Computed values

strained cells' stresses (r2SCAN+rVV10) predicts that Pb4MgSe5 (C2/m) (temperature: 600, bands: hse06, carriers: holes, doping: 19) has a P-wave modulus M as provided to AMSET of 92 GPa. strained cells' stresses (r2SCAN+rVV10) predicts that sulvanite-type copper tantalum telluride (temperature: 600, bands: hse06, carriers: electrons, doping: 19) has a P-wave modulus M as provided to AMSET of 72 GPa.